First-principles data

HSE06@PBE run on silver tetrathiophosphate(100) slab (Pmn2_1), 7.5 Å film finished: electron affinity = 3.2 eV